Calculated properties

GaLiSiO4 (space group Fdd2) was studied in r²SCAN, where its net magnetic moment μ equals 0.0 μB per atom. Within r2SCAN+rVV10, γ-In2Se3 is found to have a net magnetic moment μ of 0.0 μB per atom. Pd2BiO4 (space group P-1) was studied in r²SCAN, where its net magnetic moment μ equals 0.0 μB per atom. Hf2TaPt3Sn3 (space group I-4m2) was studied in PBE, where its net magnetic moment μ equals 0.0 μB per atom. Within HSE06, Lu6Sr2O11 (space group Fdd2) is found to have a net magnetic moment μ of 0.0 μB per atom. NbON (space group Pca2_1) was studied in r²SCAN, where its net magnetic moment μ equals 0.0 μB per atom. Within PBE, AuSrOBr (space group R3m) is found to have a net magnetic moment μ of 0.0 μB per atom. Within r²SCAN, OsWTa (space group I4mm) is found to have a net magnetic moment μ of 0.0 μB per atom. Within r²SCAN, BeNi3YB (space group P6/mmm) is found to have a net magnetic moment μ of 0.0 μB per atom. Within PBE+U, VO (space group R-3m) is found to have a net magnetic moment μ of 0.0 μB per atom. Co6W6Si (space group R-3m) was studied in r²SCAN, where its net magnetic moment μ equals 0.0 μB per atom. Within r²SCAN, Fe3Mn3SiP2 (space group P-6) is found to have a net magnetic moment μ of 1.5 μB per atom. Within r²SCAN, MgCu2GeSe4 (space group Pmn2_1) is found to have a net magnetic moment μ of 0.0 μB per atom. Os2Fe3Ta5Sb5 (space group Imm2) was studied in PBE, where its net magnetic moment μ equals 0.0 μB per atom. CdCu2O2 (space group C2/c) was studied in r²SCAN, where its net magnetic moment μ equals 0.0 μB per atom. Within r2SCAN+U+rVV10, Na2FeCl4 (space group Pbam) is found to have a net magnetic moment μ of 0.0 μB per atom. YIrGe (space group P63/mmc) was studied in PBE, where its net magnetic moment μ equals 0.0 μB per atom. Within r2SCAN+D4, LaTeBr (space group P4/nmm) is found to have a net magnetic moment μ of 0.0 μB per atom. Bi2MnFeO6 (space group C2/m) was studied in r2SCAN+U, where its net magnetic moment μ equals 0.0 μB per atom. Within r2SCANh, α-MgH2 (space group P42/mnm) is found to have a net magnetic moment μ of 0.0 μB per atom. Within r2SCAN+rVV10, chalcopyrite BeSiN2 is found to have a net magnetic moment μ of 0.0 μB per atom. Within r2SCAN+rVV10, ThS3O11 (space group C2) is found to have a net magnetic moment μ of 0.0 μB per atom. Within r2SCAN+rVV10, Al2BaSe4 (space group I422) is found to have a net magnetic moment μ of 0.0 μB per atom. Within PBE, CaBrCl (space group P2/m) is found to have a net magnetic moment μ of 0.0 μB per atom.